DFT results

a-Ta2O5 (4.7 OH/nm²), bis(ethylcyclopentadienyl)ruthenium adsorbed on a full inhibitor layer of acetylacetone (enol) (bound by Hacac + OH* → C5H7O2* + H2O; 3.1 per nm²), less one molecule per cell,, 1.27 nm² periodic slab model by r²SCAN+rVV10 (remark: not checked against measurements; one patch of a glass that a learned potential made; the slab has a lower form) => molecular adsorption energy (negative if bound) -1.12 eV
amorphous SiO2 with 4.1 OH per nm², MoO2Cl2 adsorbed on a full inhibitor layer of hexamethyldisilazane (bound by SiMe3(NHSiMe3) + H* → SiC3H9* + SiC3H11N; 2.8 per nm²), 1.45 nm² cell by rev-vdW-DF2//r²SCAN+rVV10 (remark: not checked against measurements; one patch of a glass that a learned potential made; the slab has a lower form) => molecular adsorption energy (negative if bound) -0.33 eV
TiN(111) terminated by a full O overlayer where the next N plane would sit, with one H per three O, RuO4 adsorbed, 0.93 nm² periodic slab model by optB88-vdW//r²SCAN+rVV10 (remark: not checked against measurements; includes a rearrangement of the surface) => molecular adsorption energy (negative if bound) -3.15 eV
a-HfO2 (6.7 OH/nm²), bis(ethylcyclopentadienyl)ruthenium adsorbed on a full inhibitor layer of bis(dimethylamino)dimethylsilane (bound by SiMe2(NMe2)2 + H* → SiC4H12N* + C2H7N; 1.7 per nm²), 1.19 nm² periodic slab model by optB88-vdW//r²SCAN+rVV10 (remark: not checked against measurements; one patch of a glass that a learned potential made) => molecular adsorption energy (negative if bound) -1.01 eV
a-Si3N4 (4.3 NH2/nm², 4.3 NH/nm²) after the reaction N-H* + MoCl5 → N-MoCl4* + HCl, H2 adsorbed, 1.16 nm² periodic slab model by HSE06-D3(BJ)//r²SCAN+rVV10 (remark: not checked against measurements; one patch of a glass that a learned potential made; the precursor's own reaction is doubtful; the slab has a lower form) => molecular adsorption energy (negative if bound) -0.10 eV
bare W(110) surface, MoCl5 adsorbed on a full inhibitor layer of acetic acid (bound by AcOH → C2H3O2* + ½ H2; 7.4 per nm²), 1.48 nm² periodic slab model by optB88-vdW//r²SCAN+rVV10 (remark: not checked against measurements; the adsorbed precursor is ionized, so this holds only at about one per cell) => molecular adsorption energy (negative if bound) -1.68 eV
bare Mo(110) surface, MoO2Cl2 adsorbed on a full inhibitor layer of ethanol (bound by EtOH → C2H5O* + ½ H2; 5.9 per nm²), less one molecule per cell,, 1.54 nm² periodic slab model by r²SCAN+rVV10 (remark: not checked against measurements; the reference layer relaxed to a lower form) => molecular adsorption energy (negative if bound) -4.48 eV
bare Ru(0001) surface, (cyclopentadienyl)tris(dimethylamido)hafnium adsorbed on a full inhibitor layer of acetylacetone (enol) (bound by Hacac → C5H7O2* + ½ H2; 2.5 per nm²), 1.57 nm² periodic slab model by rev-vdW-DF2//r²SCAN+rVV10 (remark: not checked against measurements) => molecular adsorption energy (negative if bound) -0.87 eV
a-Al2O3 (7.2 OH/nm²), W(CO)6 adsorbed, 1.11 nm² periodic slab model by rev-vdW-DF2//r²SCAN+rVV10 (remark: not checked against measurements; includes a surface proton's move; one patch of a glass that a learned potential made; the slab has a lower form) => molecular adsorption energy (negative if bound) -0.61 eV
4H-SiC(0001), with one H on each top Si atom, butanethiol adsorbed, 0.98 nm² cell by HSE06-D3(BJ)//r²SCAN+rVV10 (remark: not checked against measurements; on the hexagonally stacked one of this polytype's two terraces) => molecular adsorption energy (negative if bound) -0.50 eV
bare Si(100), with buckled dimers (p(2×2)), SiHCl3 adsorbed, 1.18 nm² cell by r²SCAN+rVV10 => molecular adsorption energy (negative if bound) -0.42 eV
bare Cu(111) surface, bis(ethylcyclopentadienyl)ruthenium adsorbed on a full inhibitor layer of 1,3-dimethylimidazol-2-ylidene (bound by IMe → C5H7N2* + ½ H2; 3.4 per nm²), 1.48 nm² periodic slab model by optB88-vdW//r²SCAN+rVV10 (remark: not checked against measurements) => molecular adsorption energy (negative if bound) -0.86 eV
bare Co(0001), isopropoxodimethylaluminium adsorbed, 0.84 nm² cell by r²SCAN+rVV10 => molecular adsorption energy (negative if bound) -1.88 eV
dimerized Ge(100)-(2×1) surface saturated with one H atom per dimer atom, Ge2H6 adsorbed, 1.28 nm² periodic slab model by HSE06-D3(BJ)//r²SCAN+rVV10 (remark: not checked against measurements) => molecular adsorption energy (negative if bound) -0.57 eV
hydroxylated (-111) surface of monoclinic ZrO2, with 4.5 bridging OH groups per nm², bis(ethylcyclopentadienyl)ruthenium adsorbed on a full inhibitor layer of butanethiol (bound by BuSH + OH* → C4H9S* + H2O; 3.0 per nm²), 1.33 nm² periodic slab model by rev-vdW-DF2//r²SCAN+rVV10 (remark: not checked against measurements) => molecular adsorption energy (negative if bound) -0.75 eV
bare Pt(111) surface, aniline adsorbed, 1.07 nm² periodic slab model by r²SCAN+rVV10 (remark: its electronic state is in doubt) => molecular adsorption energy (negative if bound) -2.67 eV
a-TiO2 (4.1 OH/nm²), RuO4 adsorbed, 1.46 nm² periodic slab model by optB88-vdW//r²SCAN+rVV10 (remark: not checked against measurements; one patch of a glass that a learned potential made) => molecular adsorption energy (negative if bound) -0.60 eV